Calculated properties

Q: What does RPBE//rev-vdW-DF2 give for BH2OC(CH3)(CHC(CH3)(O)) adsorbed on Ir(211) (remark: the same calculation in rev-vdW-DF2 missed its lab check on binding energies; a bond is so stretched that an adsorbate may be little more than its pieces; some starts fell apart, so it may be short-lived)?
A: The harmonic free energy of adsorption at 10 Pa (200 °C) is 0.20 eV, the harmonic free energy of adsorption at 10 Pa (300 °C) is 0.49 eV and the harmonic free energy of adsorption at 10 Pa (400 °C) is 0.78 eV.

Q: What does RPBE//rev-vdW-DF2 give for MoCp(CO)2(NO) adsorbed on Mo(111) (remark: the same calculation in rev-vdW-DF2 missed its lab check on binding energies)?
A: The harmonic free energy of adsorption at 10 Pa (200 °C) is -1.14 eV, the harmonic free energy of adsorption at 10 Pa (300 °C) is -0.80 eV and the harmonic free energy of adsorption at 10 Pa (400 °C) is -0.47 eV.

Task: estimate the r2SCAN+rVV10//rev-vdW-DF2 result for MoF3 on tetragonal MoSi2(112) with Si termination (remark: the same calculation in rev-vdW-DF2 missed its lab check on binding energies).
Answer: harmonic free energy of adsorption at 10 Pa (200 °C) -2.03 eV, harmonic free energy of adsorption at 10 Pa (300 °C) -1.74 eV and harmonic free energy of adsorption at 10 Pa (400 °C) -1.45 eV

Q: What does rev-vdW-DF2 give for CH2C(OH)CHCO* on Ru(0001) (remark: this method missed its lab check on binding energies)?
A: The harmonic free energy of adsorption at 10 Pa (200 °C) is -2.00 eV, the harmonic free energy of adsorption at 10 Pa (300 °C) is -1.68 eV and the harmonic free energy of adsorption at 10 Pa (400 °C) is -1.37 eV.

Q: What does rev-vdW-DF2 give for HCN adsorbed on Al/Sc-terminated Al3Sc(111) (remark: this method missed its lab check on binding energies)?
A: The harmonic free energy of adsorption at 10 Pa (200 °C) is -0.52 eV, the harmonic free energy of adsorption at 10 Pa (300 °C) is -0.26 eV and the harmonic free energy of adsorption at 10 Pa (400 °C) is -0.01 eV.

Task: estimate the rev-vdW-DF2 result for adsorbed CH3CH(CH3)CH3 on Al-terminated Al3Ta(110) (remark: this method missed its lab check on binding energies).
Answer: harmonic free energy of adsorption at 10 Pa (200 °C) 0.74 eV, harmonic free energy of adsorption at 10 Pa (300 °C) 0.95 eV and harmonic free energy of adsorption at 10 Pa (400 °C) 1.17 eV

Q: What does rev-vdW-DF2 give for atomic I adsorbed on Si-terminated C49-TiSi2(021) (axes a < c < b) (remark: this method missed its lab check on binding energies)?
A: The harmonic free energy of adsorption at 10 Pa (200 °C) is -1.81 eV, the harmonic free energy of adsorption at 10 Pa (300 °C) is -1.61 eV and the harmonic free energy of adsorption at 10 Pa (400 °C) is -1.40 eV.

Task: estimate the r2SCAN+rVV10//rev-vdW-DF2 result for AlCl* on Rh(111) (remark: the same calculation in rev-vdW-DF2 missed its lab check on binding energies; the slab's lower magnetic state isn't used).
Answer: harmonic free energy of adsorption at 10 Pa (200 °C) -2.69 eV, harmonic free energy of adsorption at 10 Pa (300 °C) -2.46 eV and harmonic free energy of adsorption at 10 Pa (400 °C) -2.23 eV

Task: estimate the optB88-vdW//rev-vdW-DF2 result for AlH(CH3)Br adsorbate on Al-terminated γ-TiAl (110) (remark: the same calculation in rev-vdW-DF2 missed its lab check on binding energies; some starts fell apart, so it may be short-lived).
Answer: harmonic free energy of adsorption at 10 Pa (200 °C) -0.45 eV, harmonic free energy of adsorption at 10 Pa (300 °C) -0.18 eV and harmonic free energy of adsorption at 10 Pa (400 °C) 0.09 eV

Task: estimate the optB88-vdW//rev-vdW-DF2 result for NO on the mixed nitrogen/titanium-terminated TiN (100) surface (remark: the same calculation in rev-vdW-DF2 missed its lab check on binding energies).
Answer: harmonic free energy of adsorption at 10 Pa (200 °C) -0.75 eV, harmonic free energy of adsorption at 10 Pa (300 °C) -0.50 eV and harmonic free energy of adsorption at 10 Pa (400 °C) -0.24 eV

Q: What does rev-vdW-DF2 give for NO adsorbed on Al-terminated Al3Ti(110) (remark: this method missed its lab check on binding energies)?
A: The harmonic free energy of adsorption at 10 Pa (200 °C) is -1.82 eV, the harmonic free energy of adsorption at 10 Pa (300 °C) is -1.56 eV and the harmonic free energy of adsorption at 10 Pa (400 °C) is -1.30 eV.